First-principles data

Pd2Ni6Fe in No. 12 / DFT (r2SCAN) / log moment slope with log volume 0.52 / hydrostatic bulk modulus 202 GPa